Computed values

Se replacing O in rhombohedral BaTiO3 was studied in r2SCAN with HSE06 band edges (remark: the host's gap is unsure), where its E(+4/+2) - E_VBM equals 1.28 eV, its E_CBM - E(+4/+2) equals 2.67 eV, its E(+2/0) - E_VBM equals 1.58 eV and its E_CBM - E(+2/0) equals 2.38 eV.
As replacing N in wurtzite AlN (spin-polarized, total moment 1 μB at charge state +3 and 2 μB at charge state +2) was studied in HISS (remark: the spin is unsure; this method missed its lab check), where its E(+3/+2) - E_VBM equals 0.84 eV and its E_CBM - E(+3/+2) equals 5.78 eV.
Within DD-r2SCAN, a defect pair of S replacing O and C replacing O in baddeleyite-type HfO2 (lowest-energy configuration for each charge state) (remark: its two charges lie on unlike sites or axes; not checked against measurements) is found to have an E(+1/0) - E_VBM of 3.62 eV, a ∂(ε(+1/0) − E_VBM)/∂P of 7 meV/GPa and a pressure coefficient of the depth of the (+1/0) charge transition level below the conduction band edge of 1 meV/GPa.
A defect pair of substitutional S and substitutional B in Ge-I (spin-polarized, total moment 0 μB at charge state +1 and 1 μB at charge state 0) was studied in r2SCAN (remark: this method missed its lab check), where its E(+1/0) - E_VBM equals 0.17 eV and its E_CBM - E(+1/0) equals 0.27 eV.
As replacing O in corundum (Al2O3) (spin-polarized, total moment 1 μB at charge state 0 and 0 μB at charge state -1) was studied in DD-r2SCAN, where its E(0/−1) - E_VBM equals 5.73 eV and its E_CBM - E(0/−1) equals 4.42 eV.
An interstitial W atom in ordered Ga0.5Al0.5Sb in P-4m2, #115 (atomically ordered alloy) was studied in DD-RSH-CAM (remark: a lower state may be missing; spin-orbit coupling matters here, and is left out; less sure for a partly filled d or f shell; this method missed its lab check), where its E(+1/0) - E_VBM equals 0.52 eV and its E_CBM - E(+1/0) equals 0.64 eV.
Co on Cd's site in Mg3CdTe4 in P-43m (an ordered alloy) was studied in r2SCAN+rVV10 with HSE06 band edges (remark: spin-orbit coupling matters here, and is left out; less sure for a partly filled d or f shell; the host's gap may be too narrow; this method missed its lab check), where its E(0/−1) - E_VBM equals 2.18 eV and its E_CBM - E(0/−1) equals 0.57 eV.
Ta replacing Ga in ordered Ga0.25Al0.75P in P-43m, #215 (atomically ordered alloy) was studied in DD-RSH-CAM (remark: spin-orbit coupling matters here, and is left out; less sure for a partly filled d or f shell), where its E(+2/+1) - E_VBM equals 0.66 eV, its E_CBM - E(+2/+1) equals 1.80 eV, its E(+1/0) - E_VBM equals 1.29 eV and its E_CBM - E(+1/0) equals 1.17 eV.
In on Si's site next to interstitial Ni in diamond cubic Si in Fd-3m (in its lowest form at each charge) was studied in HSE06, where its E(0/−1) - E_VBM equals 0.68 eV, its ∂(ε(0/-1) − E_VBM)/∂P equals -18 meV/GPa and its pressure coefficient of the depth of the (0/-1) charge transition level below the conduction band edge equals 0 meV/GPa.
Cd replacing Zn in ordered Mg0.5Zn0.5O in Pmc2_1, #26 (atomically ordered alloy) was studied in DD-RSH-CAM (remark: not converged with the cell's size; the host's gap may be too wide), where its E(+1/0) - E_VBM equals 1.14 eV and its E_CBM - E(+1/0) equals 4.59 eV.
C replacing O in MgO in Fm-3m, #225 (spin-polarized, total moment 3 μB at charge state +1 and 2 μB at charge state 0) was studied in r2SCAN (remark: this method missed its lab check), where its E(+1/0) - E_VBM equals 1.83 eV and its E_CBM - E(+1/0) equals 3.87 eV.
Within r2SCAN+rVV10 with HSE06 band edges + a hydrogenic model with r2SCAN's band mass, interstitial K in rock-salt PbSe in Fm-3m (remark: a lower state may be missing; the guest may have taken a host atom's site; spin-orbit coupling matters here, and is left out; this method missed its lab check) is found to have an E(+1/0) - E_VBM of 0.72 eV and an E_CBM - E(+1/0) of 0.00 eV.